Calculated properties

| formula | method | remark | activation enthalpy at 298 K (from separated reactants, singlet path) [kJ/mol] |
|---|---|---|---|
| the gas-phase protolysis SiH(CH3)3 + CH3CH2OH → Si(CH3)3(OCH2CH3) + H2 | PW6B95-D3(BJ)//ωB97X-D3(BJ) | the same calculation in ωB97M-V missed its lab check on activation energies | 139.9 |
| homogeneous gas reaction in which MoO(CH3)2Cl2 and Al(CH3)3 swap ligands to yield MoO(CH3)3Cl and Al(CH3)2Cl | ωB97M-V//ωB97X-D3(BJ) (ωB97X-V for some structures) | not checked against measurements | -28.7 |
| gas-phase addition of HF to MoOCl4 to form Mo(OH)Cl4F | PBE0-D3(BJ)//ωB97X-D3(BJ) | not checked against measurements | 98.5 |
| the gas-phase ligand exchange Ta(CH3)3Cl2 + SiH3N(CH3)2 → Ta(N(CH3)2)(CH3)2Cl2 + SiH3CH3 | PW6B95-D3(BJ)//ωB97X-D3(BJ) | not checked against measurements | 66.3 |
| gas-phase ligand exchange TaH3Cp2 + AlCl3 → TaH2Cp2Cl + AlHCl2 | r²SCAN-D4//ωB97X-D3(BJ) | not checked against measurements; the saddle lies below the separated products | 3.0 |